Calculated properties

| crystal | symmetry | system | method | remark | result |
|---|---|---|---|---|---|
| ordered Hf$_{0.5}$Ti$_{0.5}$SiO$_{4}$ | Pmmm | -3% biaxial strain in the (010) plane | DFT (PBEsol) | - | hole effective mass (harmonic mean over directions) 2.025 mₑ; strain energy per atom 39.45 meV per atom; avg. in-plane stress (+ = tension) -22.54 GPa |
| Ba$_{3}$Ti$_{2}$SnO$_{9}$ | Cmmm | - | DFT (PBE) | - | hole effective mass (harmonic mean over directions) 1.132 mₑ |
| La$_{2}$LuAlO$_{6}$ | Pm | - | DFT (PBEsol) | doubtful | hole effective mass (harmonic mean over directions) 2.196 mₑ |
| ordered PbS$_{0.5}$Te$_{0.5}$ | Pmm2 | - | DFT (PBE) | doubtful | hole effective mass (harmonic mean over directions) 0.213 mₑ |
| PtSe$_{2}$ | - | two-dimensional crystal, on the lattice of HfSe2 | DFT (PBE) | - | hole effective mass (harmonic mean over directions) 0.815 mₑ |
| zinc-blende AlAs | - | +1.5% uniaxial strain along [111] | WC | - | hole effective mass (harmonic mean over directions) 0.226 mₑ |
| Na$_{2}$SrSnO$_{4}$ | P$\bar{6}$m2 | +1.6% uniaxial strain along [0001], other dimensions held | GLLB-SC | - | hole effective mass (harmonic mean over directions) 2.787 mₑ |
| TiWO$_{5}$ | Pmc2$_{1}$ | +1.5% shear strain between [001] and [010] | DFT (PBEsol) | doubtful: the cell may not be fully relaxed | hole effective mass (harmonic mean over directions) 1.705 mₑ |